First-principles data

GaTaCl6 (R-3); r2SCAN+rVV10; NN Ta–Cl separation 2.36 Å; NN Ga–Cl separation 2.94 Å
CuAuZn (#107); r2SCAN meta-GGA; NN Cu–Zn separation 2.54 Å; NN Cu–Au separation 2.70 Å
monoclinic C4H5CdClN2O3 (P21/c); r2SCAN+rVV10; NN O–H separation 0.97 Å; NN N–H separation 1.02 Å; NN C–H separation 1.08 Å; NN C–O separation 1.26 Å; distance between nearest nitrogen atoms 1.33 Å; NN C–N separation 1.34 Å
La$_{11}$Pd$_{4}$Al$_{9}$ (#65); r2SCAN meta-GGA; distance between nearest aluminum atoms 2.84 Å; NN Pd–Al separation 2.85 Å; NN La–Pd separation 2.97 Å; NN La–Al separation 3.30 Å
Zr2Ti2Co (C2/m); r2SCAN meta-GGA; NN Ti–Co separation 2.32 Å; distance between nearest titanium atoms 2.60 Å; NN Zr–Co separation 2.63 Å
LaIrSn (#62); r2SCAN meta-GGA; NN Ir–Sn separation 2.76 Å; NN La–Ir separation 2.93 Å
La$_{2}$PdCu$_{3}$Sn$_{4}$ (#115); r2SCAN meta-GGA; NN Cu–Sn separation 2.55 Å; NN Pd–Sn separation 2.64 Å; NN La–Pd separation 3.42 Å
Ti$_{2}$VSi$_{2}$ (#127); r2SCAN meta-GGA; distance between nearest silicon atoms 2.36 Å; NN Ti–Si separation 2.51 Å; NN V–Si separation 2.53 Å
TlZnAsO$_{4}$ (#4); r2SCAN meta-GGA; NN As–O separation 1.69 Å; NN Zn–O separation 1.93 Å; NN Tl–O separation 2.69 Å
Mn$_{3}$Pd$_{4}$Pt (#65); r2SCAN meta-GGA; NN Mn–Pd separation 2.65 Å; NN Mn–Pt separation 2.71 Å
Ba$_{2}$AgZn$_{3}$Ge$_{4}$ (#115); r2SCAN meta-GGA; NN Zn–Ge separation 2.58 Å; NN Ag–Ge separation 2.67 Å; NN Ba–Ge separation 3.45 Å
HfCrSi (P4/nmm); r2SCAN meta-GGA; NN Cr–Si separation 2.55 Å; NN Hf–Si separation 2.72 Å
Mg3Rh2Pd (Cmmm); r2SCAN meta-GGA; NN Mg–Rh separation 2.67 Å; NN Mg–Pd separation 2.69 Å
PrPtSb (#186); r2SCAN meta-GGA; NN Pt–Sb separation 2.65 Å; NN Pr–Pt separation 3.19 Å
Fe$_{4}$As$_{3}$ (#12); r2SCAN meta-GGA; NN Fe–As separation 2.47 Å
Ac$_{4}$MgCr$_{3}$O$_{12}$ (#2); r2SCAN+U; NN Cr–O separation 1.89 Å; NN Mg–O separation 2.02 Å; NN Ac–O separation 2.58 Å